Compound	Space group	Case	Method	Remark	Energy relative to the unstrained cell [meV/atom]	Shear stress [GPa]
TiO2	Pnma	+1.5% shear strain between [100] and [010]	Buckingham (force field)	doubtful: it relaxed to a cell whose proportions differ from the given one's by over 8%	0.244	0.290